orthorhombic Y2InSn3 [Cmmm]
functional: DFT (r2SCAN)
spin polarization of the current (negative for minority spin): 0.00 %
minimum plasma energy ħω_p over all directions: 4.65 eV
largest principal value of the plasma frequency tensor: 5.64 eV
ρ × λ: 16.0 10⁻¹⁶ Ω m²
(ρλ)_min (best transport axis): 13.0 10⁻¹⁶ Ω m²
(ρλ)_max (worst axis): 19.2 10⁻¹⁶ Ω m²

NiAuGe2 [P-3m1], (10-10) surface, no spin
functional: DFT (r2SCAN)
vacuum work function: 4.76 eV

rhombohedral KIrS2 [R-3m]
functional: r²SCAN+rVV10
calculated density: 6.24 g cm⁻³
energy above the convex hull of competing phases: -63 meV per atom
atomisation energy per atom: 4.55 eV/atom

tetragonal K2CdIn7 [P-4m2]
functional: DFT (r2SCAN)
intrinsic coherence length ξ_0 from r²SCAN: 1621 nm
r2SCAN London penetration depth λ_L in the clean limit: 53 nm
twice the first moment of the Eliashberg function α²F(ω) in r2SCAN: 46 meV²
logarithmic average phonon frequency ω_log in r2SCAN: 7.5 meV
defect-free depairing current density j_dp: 2.25 MA/cm²